First-principles data

- Bi2IrNbHf4 (space group I4/mcm, no. 140): r²SCAN+rVV10 formation enthalpy -0.42 eV/atom
- RbBa2GaSe4 (space group Pnma): r²SCAN formation enthalpy -1.72 eV/atom
- MnVO4 (space group C2/m): r²SCAN+U formation enthalpy -2.19 eV/atom
- DyMgB4 (space group Cmmm): r²SCAN formation enthalpy -0.47 eV/atom
- TaCrGd2O7 (space group Imma, no. 74): r²SCAN+U formation enthalpy -3.36 eV/atom
- LaMg3Sb5Se6S6 (space group Cm): r²SCAN formation enthalpy -0.91 eV/atom
- BeP2 (space group I41/amd): r²SCAN+rVV10 formation enthalpy -0.34 eV/atom
- Be4Ir4Ba (space group P42/n, no. 86): r²SCAN formation enthalpy -0.37 eV/atom
- BeGaBO4 (space group R-3): r²SCAN formation enthalpy -2.46 eV/atom
- spinel magnesium thioaluminate: r²SCAN+rVV10 formation enthalpy -1.40 eV/atom
- CsRb2Hf3Ge3TaO16 (space group Cm): r²SCANh formation enthalpy -2.75 eV/atom
- Al3Cs3OSe4S (space group P-1, no. 2): r²SCAN formation enthalpy -1.62 eV/atom
- Ti3GaN (space group Pm-3m): r²SCAN formation enthalpy -1.06 eV/atom
- CsSnCl3 (space group I23): r²SCAN+rVV10 formation enthalpy -1.70 eV/atom
- Hf3Si2N3 (space group I4/mmm): GGA-PBEsol formation enthalpy -1.24 eV/atom
- Sr3PbHf4Ge4O20 (space group C2): r²SCAN formation enthalpy -2.88 eV/atom